P42/nmc tetragonal ZrO2, Lu on 12.5% of cation sites, compensating O vacancies on 3.12% of O sites, stress-free, one quasi-random Zr28Lu4O62 cell by r2SCAN+rVV10 (remark: this method missed its lab check) -> energy relative to the polar orthorhombic Pca2_1 phase -33.2 meV per formula unit
low-density non-crystalline InGaZnO4 (mass density 5.53 g/cm³), Ga atom (bonded to 4 O at 1.83 to 1.94 Å), defect-free, quenched sample 3 by r2SCAN with semicore states (remark: such values missed their lab check; a learned potential made the glass) -> ⁷¹Ga NMR quadrupolar coupling parameter C_Q 24.2 MHz
the reaction Ru(chd)(CO)2* → Ru(CO)2* + chd* on Ru(0001), chd: 1,3-cyclohexadiene by r2SCAN+rVV10//rev-vdW-DF2 (remark: the same calculation in rev-vdW-DF2 missed its lab check; DFT didn't follow the whole path; the saddle is mainly another motion than the bond's breaking) -> transition-state energy relative to the adsorbed reactant 1.42 eV
low quartz (SiO2), fluorine–arsenic defect pair (F_i–As_Si), in its lowest form at each charge by HSE (remark: the supercell may bias an open shell's anisotropy; not checked against measurements) -> change in defect formation energy at -1.5% volumetric strain under hydrostatic deformation, charge state +1, Fermi level at the VBM 13 meV, change in defect formation energy at +1.5% volumetric strain under hydrostatic deformation, charge state +1, Fermi level at the VBM -5 meV, formation enthalpy change of the defect in charge state +1 with -2% equibiaxial strain in the (001) plane, Fermi energy at the valence-band edge 38 meV, formation enthalpy change of the defect in charge state +1 with uniaxial loading along [100] to -1% strain, preferred orientation, Fermi energy at the valence-band edge -8 meV, formation enthalpy change of the defect in charge state +1 with uniaxial loading along [100] to +1% strain, preferred orientation, Fermi energy at the valence-band edge -10 meV